Calculated properties

Within r²SCAN, Au5Cu6Zn (001) in Immm (5.9 Å slab) is found to have a surface energy of 1.25 J/m2.
Cs2PtIClBr2 in Pm was studied in r2SCAN0, where its energy of mixing from Cs2PtCl2Br2 and Cs2PtI2Br2 in the Pmm2 structure equals 0.658 meV/atom.